First-principles data

| crystal | symmetry | case | method | remark | cell volume per atom [Å^3/atom] |
|---|---|---|---|---|---|
| W2MoS4Se2 | P3m1 | - | GFN1-xTB (tight binding) | - | 17.7 |
| HfTiO4 | P21212 | - | GGA-PBE | - | 11.4 |
| In3B5As8 | Pm | - | r2SCAN meta-GGA | - | 19.2 |
| Pt5NiSi3 | Amm2 | -3% biaxial strain in the (001) plane | CHGNet 0.3.0 (machine-learned potential) | doubtful: it relaxed to a cell whose proportions differ from the given one's by over 8% | 14.7 |
| PbGe | F-43m, cubic | - | MACE-MPA-0 (machine-learned potential) | - | 32.1 |
| Y2InGaSe6 | P-6m2 | at 2 GPa | PET-OMat-S (machine-learned potential) | - | 27.2 |
| AuCu2 | Fm-3m, cubic | - | MACE-MPA-0 (machine-learned potential) | - | 17.5 |
| Hf3S4Se2 | Cm, monoclinic | -0.5% equibiaxial strain in (010) | SevenNet-0+D3(BJ) (machine-learned potential) | - | 22.0 |
| normal spinel magnesium orthostannate | - | - | GGA-PBE | - | 11.6 |
| ordered Hf0.25Ti0.75O2 | Cmmm, orthorhombic | uniaxial strain ε = +0.75% along [010] | GGA-PBEsol | - | 10.9 |
| HfSn3S7Se | P3m1, trigonal | pressure: 4.5 GPa | PBE+D3(BJ) | - | 20.5 |
| Co3NiSi8 | Pm-3m, cubic | uniaxial strain ε = +1% along [110] | r2SCAN meta-GGA | - | 12.6 |